* bare Mo(110) as against amorphous SiO2 with 4.1 × 10¹⁴ OH/cm², initial uptake of MoCl5 after the inhibitor pyrrole (100 Pa; a full layer wherever it stays), 10 Pa precursor partial pressure: transition-state theory on optB88-vdW//r²SCAN+rVV10 (no better than guessing on published processes) (remark: r2SCAN+rVV10 missed its lab check on sticking probabilities; first steps on ideal surfaces, not a film's selectivity; one patch of a glass that a learned potential made; the limits are for a further step that takes 1 s or no time; the slab has a lower form; this approach missed its lab check on selectivity; uptake on Mo(110) is rough; uptake on SiO2 is rough) lower limit of log10 of the uptake rate on Mo(110) over that on SiO2 (400 °C) -4.3, lower limit of log10 of the uptake rate on Mo(110) over that on SiO2 (550 °C) -6.1, upper limit of log10 of the uptake rate on Mo(110) over that on SiO2 (400 °C) 0.4, upper limit of log10 of the uptake rate on Mo(110) over that on SiO2 (550 °C) -1.4